Calculated properties

[PBEsol on HSE06 geometries] monoclinic HfO2 (P21/c, monoclinic), (W_Hf–Si_Hf) defect complex, -1 charge state, S = 1/2, symmetry close to C1 (remark: may be spin-contaminated): net spin on all the Hf atoms = 0.06 electrons, net spin on all the O atoms = 0.13 electrons, net spin on all the Si atoms = -0.53 electrons, net spin on all the W atoms = 1.34 electrons
[HSE06] ordered Hf0.5Zr0.5O2 (Pc, monoclinic), (W_Hf–Mg_Hf) defect complex, polar orthorhombic, Hf–Zr ordered on alternate (001) planes, defect charge -2, spin 1, roughly C1-symmetric: net spin on all the Hf atoms = 0.02 electrons, net spin on all the Mg atoms = 0.00 electrons, net spin on all the O atoms = 0.40 electrons, net spin on all the W atoms = 1.52 electrons, net spin on all the Zr atoms = 0.05 electrons